DFT results

PdNi$_{2}$B (Cmcm), (010) facet, 8.3 Å film
functional: optB88-vdW
density of states N(E) averaged over approximately E$_{F}$ ± 0.2 eV: 0.685 states/eV per atom

Ta$_{4}$NbMo$_{5}$ (P4/mmm)
functional: r2SCAN+SOC
density of states N(E) averaged over approximately E$_{F}$ ± 0.2 eV: 0.658 states/eV per atom

Ag$_{8}$Al$_{3}$ (C2/m), (001) facet, 10.1 Å film
functional: LDA (VWN)
density of states N(E) averaged over approximately E$_{F}$ ± 0.2 eV: 0.297 states/eV per atom

HfTaS₂Se₂ (C2/m)
functional: r2SCAN+D3(BJ)
density of states N(E) averaged over approximately E$_{F}$ ± 0.2 eV: 0.366 states/eV per atom

PdAu$_{12}$In$_{6}$ (R-3), (0001) facet, 8.0 Å film
functional: v2-sregTM
remark: doubtful
density of states N(E) averaged over approximately E$_{F}$ ± 0.2 eV: 0.272 states/eV per atom

Pt3Ag (R-3m), (11-20) surface, 6.9 Å film
functional: r2SCAN+SOC
density of states N(E) averaged over approximately E$_{F}$ ± 0.2 eV: 1.119 states/eV per atom

MoPd$_{5}$, (10-10)-oriented film, about 8 Å thick ({11-20} on the underlying hexagonal axes), with Ni for the outermost Pd
functional: DFT (PBEsol)
density of states N(E) averaged over approximately E$_{F}$ ± 0.2 eV: 1.351 states/eV per atom
spin polarization near the Fermi level: -10.42 %

YAsO (Imm2), (100) surface, 5.9 Å film
functional: BLYP
remark: doubtful: the cell's symmetry or starting geometry may have kept it from a lower structure
density of states N(E) averaged over approximately E$_{F}$ ± 0.2 eV: 0.296 states/eV per atom

Ba$_{4}$CaZn, (101)-oriented film, about 8 Å thick (on the ordered crystal's own axes)
functional: v2-sregTM
density of states N(E) averaged over approximately E$_{F}$ ± 0.2 eV: 1.863 states/eV per atom

CrMnAl$_{2}$ (P4mm), (110) facet, 4.1 Å film
functional: HSE06 hybrid DFT
density of states N(E) averaged over approximately E$_{F}$ ± 0.2 eV: 0.378 states/eV per atom
spin polarization near the Fermi level: -0.33 %
largest local magnetic moment (spin contribution): 3.970 μB

TaSn (P2$_{1}$3)
functional: r2SCAN meta-GGA
density of states N(E) averaged over approximately E$_{F}$ ± 0.2 eV: 0.334 states/eV per atom

MgRu2Sn2 (P4/mbm), (100) surface, 11.2 Å film
functional: HSE06 hybrid DFT
density of states N(E) averaged over approximately E$_{F}$ ± 0.2 eV: 0.402 states/eV per atom

NiCr$_{2}$S$_{4}$ (C2/m), (001) facet, 10.3 Å film
functional: r2SCAN meta-GGA
remark: doubtful
density of states N(E) averaged over approximately E$_{F}$ ± 0.2 eV: 0.291 states/eV per atom
spin polarization near the Fermi level: 98.31 %
largest local magnetic moment (spin contribution): 2.790 μB

Sc$_{5}$HfN$_{6}$ (C2/m), (010) facet, 9.5 Å film
functional: r2SCAN meta-GGA
density of states N(E) averaged over approximately E$_{F}$ ± 0.2 eV: 0.222 states/eV per atom

Au2Ag8Zn, (001) film, about 12 Å thick (on the ordered crystal's own axes), with Cd for the outermost Ag
functional: rMS-RPBEl
density of states N(E) averaged over approximately E$_{F}$ ± 0.2 eV: 0.292 states/eV per atom

HfIrSn (F-43m), (110) facet, 11.1 Å film
functional: r2SCAN meta-GGA
density of states N(E) averaged over approximately E$_{F}$ ± 0.2 eV: 0.786 states/eV per atom